Calculated properties

Experimentally, unstrained CdS (cubic, F-43m) has a density of 4.82 g/cm³. With DFT-PBEsol, we obtain for zinc-blende cadmium monosulfide (F-43m, cubic) (-1% uniaxial deformation along [001]) a density of 4.843 g/cm3, an average nearest-neighbor distance ⟨dNN⟩ of 2.525 Å, a distance from cadmium to the closest atom in its first coordination shell of 2.525 Å, a d_max from Cd to its first coordination shell of 2.525 Å and a mean strain normal to the load axis of 0.429 %.

With GFN1-xTB (tight binding), we obtain for WMo3S4Se4 (Pm, monoclinic) (biaxial ε∥ = -2%, (001) plane) (remark: doubtful: it relaxed to a cell whose proportions differ from the given one's by over 8%) a conduction-band effective mass of 0.80 m₀.

With HSE06@PBE, we obtain for ordered Zr0.5Hf0.5O2 (P2/c, monoclinic) a theoretical lowest direct bandgap of 6.089 eV.

With DFT-PBEsol, we obtain for GaAlPSb (Pmm2, orthorhombic) (under +4.5% shear between [010] and [001]) a strain-induced change in total energy of 6.954 meV/atom and a shear component of the stress tensor of 2.036 GPa.